Simulation summary

V_O with 2 added H near the a-Al2O3/a-SiO2 interface, a-Al2O3 side of interface 1, d = 2.6 Å by HSE06 hybrid DFT (remark: one site in one model; a metastable level; the passivant doesn't stay bonded at the defect; this method missed its lab check) → defect level (+1/0) above E_V of a-Al2O3 1.76 eV